Calculated properties

crystal	space group	system	functional	remark	highest zone-center phonon frequency [cm-1]	measured
monoclinic Ni₃Sn₂Sb₂	C2/m, No. 12	-	PET-OMat-S (machine-learned potential)	without LO-TO splitting	229	-
tetragonal BaCaPb₂O₆	P4/mmm, No. 123	-	SevenNet-l3i5 (machine-learned potential)	without LO-TO splitting	602	-
zinc-blende aluminum monophosphide	F-43m, No. 216	(001) in-plane biaxial strain of +1.6%, no out-of-plane cell relaxation	r²SCAN	without LO-TO splitting	424	unstrained AlP (zincblende, F-43m): zone-centre TO phonon = 54.5 meV
trigonal Zn₂PCl	P3m1, No. 156	-	PBE+D3(BJ)	without LO-TO splitting	356	-
InAlO3	R32	-	MACE-MPA-0+D3(BJ) (machine-learned potential)	without LO-TO splitting	672	-
SiCu3	Pm-3m	-	PBE	without LO-TO splitting	260	-
trigonal HfZrS₃Se	P3m1, No. 156	-	MACE-MPA-0+D3(BJ) (machine-learned potential)	without LO-TO splitting	323	-
hexagonal beryllium (Be)	P6₃/mmc, No. 194	-	WC	without LO-TO splitting	686	-